[HSE06 hybrid DFT] tetragonal CoNi2AgAl4 (P4/mmm), neutral aluminum-on-cobalt antisite, 32-atom host supercell: D(E) averaged from about 0.4 eV below to about 0.4 eV above EF = 0.222 states/eV per atom, DOS spin polarization near EF = -20.61 %, net spin magnetisation per cell = 4.515 μ_B, maximum site-projected spin moment = 1.441 μ_B